DFT results

Task: estimate the GGA-PBEsol result for a (11-20) slab of Li-Cd-Sn compound LiCdSn (P63/mmc) (film 9.6 angstroms in thickness).
Answer: average distance from each atom to its closest neighbor 2.872 angstrom, extent of the slab's atomic coordinates along the surface normal 7.594 angstrom and min. internuclear distance 2.812 angstrom

Q: What does GGA-PBEsol give for the GeSiN2O(1 0 0) surface (P21) (film 19.2 angstroms in thickness)?
A: The average distance from each atom to its closest neighbor is 1.700 angstrom, the extent of the slab's atomic coordinates along the surface normal is 17.76 angstrom and the min. internuclear distance is 1.618 angstrom.

Q: What does GGA-PBE give for a (1 1 0) slab of Mg-La-Hg compound MgLaHg2 (Fm-3m) (film 10.5 angstroms in thickness)?
A: The average distance from each atom to its closest neighbor is 3.177 angstrom, the extent of the slab's atomic coordinates along the surface normal is 8.287 angstrom and the min. internuclear distance is 3.154 angstrom.

Task: estimate the PBE+D3(BJ) result for a 2D sheet of titanium molybdenum telluride TiMo3Te8 (Pm) (2-layer).
Answer: average distance from each atom to its closest neighbor 2.730 angstrom, out-of-plane distance between the outermost atoms 23.73 angstrom and mean layer spacing 13.10 angstrom